DFT results

MnP-type NiSi(010) with 7.9 O atoms per nm², deposited at random and annealed, mean of 2 samples, 114 Å² surface cell; r2SCAN meta-GGA (remark: not checked against measurements); share of surface-reflected electrons that conserve k∥: 0.42; fraction of electrons reflected into a different band: 0.59
β-Si3N4(0001) with 6.0 F and 6.0 NH per nm², ligand transfer F* + Si(CH3)4 → CH3* + SiF(CH3)3, which hands CH3 to a top Si atom (originally bonded to 3 N and 1 F), 1.50 nm² cell; r2SCAN+rVV10 (remark: this method missed its lab check on barriers; a lower path may exist); forward activation barrier starting from the adsorbed reactant: 3.46 eV; E<sub>TS</sub> relative to the separated reactants: 3.09 eV; E<sub>a</sub>,rev (from the adsorbed products): 3.59 eV; overall barrier including desorption (largest rise from any state to a later one): 3.46 eV
silicon (100) surface, 2×1 dimer reconstruction, with one chlorine atom on each dimer atom, Ge2H6 adsorbed, 1.18 nm² of surface per supercell; transition-state theory on optB88-vdW//r2SCAN+rVV10 (remark: not checked against measurements); log10 k<sub>des</sub> (k<sub>des</sub> in s⁻¹) for desorption of the intact molecule at 150 °C: 12.6
α-BaAl<sub>2</sub>Ge<sub>2</sub>, structure optimized with r2SCAN, axes chosen so that c > a > b; r2SCAN + SOC (remark: its Fermi surface is small, so slight doping could change this greatly); mean Fermi velocity v<sub>F</sub>: 3.26 ×10⁵ m/s
HfZrO4 (Pc), interstitial H next to interstitial H, polar orthorhombic phase, Hf and Zr in alternate (001) planes, charge -1, spin 1/2, about C1 symmetry, nucleus: H with 1 H at 0.82 Å, 1 Hf at 2.18 Å and 2 Zr at 2.22 to 2.48 Å, part of the defect, 2.63 Å from the atom with the most spin; DD-PBE0 on HSE06 geometries (remark: this charge is never the stable one); A<sub>iso</sub>(¹H): 84.0 MHz; ¹H anisotropic hyperfine constant b (A∥ = a + 2b): 9.95 MHz; spin density integrated over the atom's Voronoi cell: 0.139 electrons
rhombohedral Sb<sub>2</sub>Te<sub>3</sub> (R-3m), Ti substitutional on Sb; DD-RSH-CAM; distance between Ti and its nearest neighbor Te in the 0 charge state: 2.86 Å; off-center displacement of Ti (charge state 0): 0.24 Å
the reaction CH3C(C)C(CH3)CHO* → CH3C(C)C(CH3)CO* + H* on Ru(10-15); RPBE//rev-vdW-DF2 (remark: not checked against measurements); reaction energy with each species adsorbed separately: -0.32 eV
amorphous InGaZnO4, Ga atom (bonded to 4 O; 3.14 Å from the defect) at an O vacancy (charge +2; the missing O was bonded to 1 In, 1 Ga and 2 Zn; nearest metals Zn at 1.9 Å, Ga at 2.1 Å, Zn at 2.5 Å, In at 3.0 Å and Ga at 3.1 Å); r2SCAN meta-GGA (remark: such values missed their lab check; a learned potential made the glass); nuclear quadrupole coupling constant C_Q of ⁷¹Ga: -17.5 MHz; quadrupolar asymmetry: 0.64